{"formula": "diamond cubic Si", "sg": "Fd-3m", "case": "B on Si's site next to interstitial Cu, charge 0, C3v symmetry", "xc": "RPBE at r2SCAN's lattice", "remark": "further local modes may be missing", "bond length B-Si (the shortest at the defect, 64-site cell, one k-point) [Å]": 2.071}
{"formula": "zinc blende Si0.5Ge0.5", "case": "point defect B_i, C_3v configuration, +1 charge state, in the ordered alloy", "xc": "PBEsol at r2SCAN's lattice", "remark": "the structure may be metastable in r2SCAN; further local modes may be missing", "bond length B-Si (at the defect, 64-site cell, one k-point) [Å]": 2.042}